First-principles data

Q: What does r²SCAN give for a neutral Mo vacancy in W7Mo (R-3m) (32-atom cell) (remark: doubtful)?
A: The DOS near E$_F$ (about ±0.4 eV) is 0.419 states/eV per atom.

Task: estimate the GGA-PBEsol result for a neutral missing Pd atom in Pd$_4$Ag$_3$Te (I4/mmm) (32-atom supercell, elemental reference states).
Answer: energy of formation 0.70 eV

Task: estimate the r²SCAN result for In$_2$Ga$_3$P$_2$Sb$_3$ (Cm) (remark: doubtful: the gap is so narrow that the bands may be inverted).
Answer: reciprocal of the direction-averaged inverse hole effective mass 0.068 m_e

Task: estimate the GGA-PBEsol result for the Cs$_2$GeF$_2$Cl$_4$(100) surface (I4/mmm) (10.5 Å slab).
Answer: electron affinity (EA) 3.72 eV